First-principles data

TM predicts that C54 TiSi2 (space group Fddd) (+2.4% uniaxial strain along [100], other dimensions held) has an electronic density of states near the Fermi level (within about 0.2 eV) of 0.362 states/eV per atom, a ΔE vs. the undeformed cell of 7.883 meV per atom and a stress along the uniaxial loading direction (positive for tension) of 7.802 GPa.
HSE06 predicts that ordered AlAs₀.₂₅P₀.₇₅ (space group Pmm2, #25) has a crystal density of 2.714 g/cm^3, a mean distance to the closest neighbouring atom of 2.381 Å, a lattice parameter along the a axis of 3.909 Å, a unit-cell parameter b of 7.819 Å, a lattice parameter c of 5.521 Å and an average P-site bond length (4 nearest neighbors) of 2.378 Å.
SG4 gives InAlTe2 (space group I4/mcm) a volume of 28.1 Å³/atom.
PBEsol predicts that Zr₃Ru₂NiGa₃ (space group P6̄2m, #189) has a C33 of 206.6 GPa, a C44 of 91.64 GPa, a polycrystalline Poisson's ratio ν (Hill average) of 0.320, a longitudinal acoustic velocity (polycrystalline average) of 5.465 km/s, an isotropic aggregate VS of 2.812 km/s and a Debye temperature derived from elastic moduli of 371.3 K.
PBEsol gives Ti₄ZnCoN₂ (space group Amm2, #38) (under biaxial strain of +2.4% in the (010) plane) an electronic density of states near the Fermi level (within about 0.2 eV) of 0.644 states/eV per atom, a ΔE vs. the undeformed cell of 16.92 meV per atom and an average in-plane stress (σxx + σyy)/2 (tensile > 0) of 9.181 GPa.
MACE-MPA-0+D3(BJ) (machine-learned potential) gives ordered MoTe₀.₂₅S₀.₂₅Se₁.₅ (space group Cm, #8) a volume of 20.6 Å³/atom.
optB88-vdW gives PtSi4C4Sn (space group P3m1) an electronic density of states near the Fermi level (within about 0.2 eV) of 0.147 states/eV per atom.
BLYP gives ordered Zn₀.₅Cd₀.₅AlAsO (space group P2₁, #4) (remark: doubtful: it includes the strain energy of another functional's geometry) a ΔE_mix vs. Pca21 ZnAlAsO and Pca21 CdAlAsO of -0.226 meV per atom.